Hf4C3S in P63/mmc, no. 194, neutral C antisite on the S site (C(S)), calculated in a cell of 48 atoms
functional: r2SCAN
average DOS within approximately ±0.4 eV of the Fermi level: 0.185 states/eV per atom

LaNiAgSi2 in P4/nmm, no. 129, neutral missing La atom (v(La)), calculated in a cell of 30 atoms
functional: WC
average DOS within approximately ±0.4 eV of the Fermi level: 0.457 states/eV per atom

NaBi2 in Fd-3m, no. 227
functional: r2SCAN+D3(BJ)
remark: doubtful
average DOS within approximately ±0.4 eV of the Fermi level: 0.523 states/eV per atom

Ru2RhAl3 in P-3m1, no. 164, neutral missing Al atom (v(Al)) (next to 2 Rh and 6 Ru), calculated in a cell of 36 atoms
functional: r2SCAN+D3(BJ)-ATM
average DOS within approximately ±0.4 eV of the Fermi level: 0.641 states/eV per atom

CdSnS2 in P4/mmm, no. 123, neutral S antisite on the Sn site (S(Sn)), calculated in a cell of 32 atoms
functional: HSE06
average DOS within approximately ±0.4 eV of the Fermi level: 0.176 states/eV per atom

MgZrCu4 in F-43m, no. 216
functional: WC
average DOS within approximately ±0.4 eV of the Fermi level: 0.495 states/eV per atom

YTaNbGe2 in F222, no. 22
functional: r2SCAN
average DOS within approximately ±0.4 eV of the Fermi level: 0.300 states/eV per atom
enthalpy of mixing ΔH_mix from the I4/mmm end members YTa2Ge2 and YNb2Ge2: 0.634 meV/atom

ScPt6Zn in P4/mmm, no. 123, substitutional Mg on the Zn site (Mg(Zn)), 1/4 substitution
functional: r2SCAN+SOC
average DOS within approximately ±0.4 eV of the Fermi level: 0.668 states/eV per atom

V5Ga2Si in I4/mcm, no. 140, substitutional Al on the Ga site (Al(Ga)), 25% Al substitution
functional: WC
average DOS within approximately ±0.4 eV of the Fermi level: 0.636 states/eV per atom

A15 trimolybdenum silicide in Pm-3n, no. 223, substitutional Ir on the Mo site (Ir(Mo)), 1/24 substitution
functional: PBEsol
average DOS within approximately ±0.4 eV of the Fermi level: 0.523 states/eV per atom

SrNiCu2 in R3m, no. 160, neutral missing Cu atom (v(Cu)) (site 1 of 2), calculated in a cell of 32 atoms
functional: BEEF-vdW
average DOS within approximately ±0.4 eV of the Fermi level: 0.531 states/eV per atom

TiV3 in Fm-3m, no. 225, substitutional Mg on the Ti site (Mg(Ti)), 1/8 substitution
functional: r2SCAN+SOC
average DOS within approximately ±0.4 eV of the Fermi level: 1.614 states/eV per atom